Computed values

An inhibitor layer of bis(dimethylamino)dimethylsilane (bound by SiMe2(NMe2)2 + H* → SiC4H12N* + C2H7N) on TiN(111) capped by 1 ML O in the next-layer N positions, with one in three O bearing H (1.62 nm² cell) was studied in rev-vdW-DF2//r²SCAN+rVV10 (remark: r2SCAN+rVV10 missed its lab check on layers' densities and losses; sensitive to the site; some protons have moved; this layer may not form), where its full-layer coverage, until sites run out or further molecules gain over 1.3 eV less than the first equals 1.8 molecules per nm².